Computed values

compound  symmetry  case  method  result
NiHfCl6  P-31c  temp. 300 K  r2SCAN+U+rVV10  frequency ω at which the normalized cumulative κL of 100 nm grains reaches 50% 42 cm^-1; frequency ω at which the normalized cumulative κL of 100 nm grains reaches 90% 78 cm^-1
RbK2TlI4  P2/m  -  r2SCAN+rVV10  phonon free energy Fph(50 K) 9 meV atom⁻¹; phonon free energy Fph(100 K) -3 meV atom⁻¹; phonon free energy Fph(200 K) -43 meV atom⁻¹; phonon free energy Fph(298 K) -95 meV atom⁻¹; phonon free energy Fph(600 K) -301 meV atom⁻¹; phonon free energy Fph(1000 K) -634 meV atom⁻¹
Lu2GeO5  Pnma  -  DFT (r2SCAN)  high-frequency edge of the phonon DOS 847 cm^-1; frequency of the uppermost LO branch as q → 0 847 cm^-1; average phonon wavenumber 357 cm^-1; Debye temperature θD from the average phonon frequency 685 K; max. phononic bandgap width 16 cm^-1; vibrational zero-point energy 66.5 meV atom⁻¹
WN  Cm  -  DFT (r2SCAN)  high-energy cut-off of the phonon spectrum 89 meV
Ba2Mg(BO3)2  R-3m  electrons  r2SCAN+SOC  thermopower at 600 K for a doping level of 1e+18 cm⁻³ -681 μV/K; thermopower at 600 K for a doping level of 1e+19 cm⁻³ -482 μV/K; thermopower at 600 K for a doping level of 1e+20 cm⁻³ -285 μV/K; thermopower at 600 K for a doping level of 1e+21 cm⁻³ -108 μV/K
LaInOSe2  P4/nmm  valence-band holes  HSE06+SOC  maximum S²σ/τ at 300 K 4.5 ×10¹⁰ W/(m K² s); maximum S²σ/τ at 600 K 14 ×10¹⁰ W/(m K² s); maximum S²σ/τ at 900 K 27 ×10¹⁰ W/(m K² s)
Ca6Ni5O15  P2_1  -  r2SCAN+U and HSE06  k²_max (thickness-shear mode) 0.5 %; maximum effective transverse piezoelectric coefficient e31,f 0.26 C/m²; energy-harvesting figure of merit FOM_max 0.64 GPa
K4Mn3F12  I4_1/amd  -  hybrid DFT (HSE06)  ε∞ 2.20; refractive index 1.48; optical anisotropy Δn 0.064; reflectivity below the band gap 0.038; high-frequency polarizability α∞ 19.4 Å³ per formula unit
ZnIrF6  R-3  -  DFT (r2SCAN)  volume 12.4 Å³ per atom
AgTaP2O6(P2O7)  P212121  -  DFT (r2SCAN)  static relative permittivity 8.4
CsTaB2O6  Pmn2_1  valence-band holes  r2SCAN+SOC  thermopower at 900 K for a doping level of 1e+18 cm⁻³ 822 μV/K; thermopower at 900 K for a doping level of 1e+19 cm⁻³ 624 μV/K; thermopower at 900 K for a doping level of 1e+20 cm⁻³ 425 μV/K; thermopower at 900 K for a doping level of 1e+21 cm⁻³ 225 μV/K
AgHg2InTe4  I-42m  holes  HSE06+SOC  thermopower at 900 K for a doping level of 1e+18 cm⁻³ -83 μV/K; thermopower at 900 K for a doping level of 1e+19 cm⁻³ 247 μV/K; thermopower at 900 K for a doping level of 1e+20 cm⁻³ 206 μV/K; thermopower at 900 K for a doping level of 1e+21 cm⁻³ 80 μV/K